Calculated properties

1. Li4TeO5 [P-1]: PBE calculated least direct gap 2.89 eV